According to DFT (LDA), the (11-20) surface of Cu3Al4 [R3m] (5.5 Å film) (remark: doubtful: the cells may differ in a second way, such as a distortion that only some of them made, so their differences needn't come from the stated change) has an E_vac − E_F of 4.37 eV.
According to DFT-r2SCAN, Ti(Cr) (14-fold site) in cubic Cr [Pm-3n, No. 223] (on 1 of 32 sublattice sites) has a lattice constant a of 4.526 Å, a doped-site bond distance d_avg, averaged over the 14 nearest neighbours of 2.661 Å and a relative change in mean atomic volume of 1.135 %.
According to r2SCAN+rVV10, a sheet of monoclinic ScBi2SbTe6 [Pm, No. 6] (1-layer slab) (remark: doubtful) has an ionization potential (IP) of 5.51 eV.
According to r2SCAN+rVV10, the (010) surface of LaY5Sb6 [C2/m] (13.1 Å film) has an electronic density of states near the Fermi level (within about 0.2 eV) of 0.227 states/eV per atom.
At the DFT-r2SCAN level, the (0 1 0) face of orthorhombic SmSeO3Cl [Pnma, No. 62] (7.1 Å thick layer) (remark: doubtful: it includes the strain energy of another functional's geometry) shows a γ_surf of 0.40 J m-2.
According to DFT-HSE06, La8GeP3Te4 [R-3m] has an electronic density of states near the Fermi level (within about 0.4 eV) of 0.300 states/eV per atom.
At the vdW-DF-cx level, the (0 0 1) face of monoclinic Ni6AuZn5 [P2/m, No. 10] (6.2 Å thick layer) shows a calculated VBM–CBM gap of 0.00 eV.
According to DFT-r2SCAN, rhombohedral MgNiO3 [R-3, No. 148] (remark: doubtful) has a CBM effective mass of 4.27 m₀.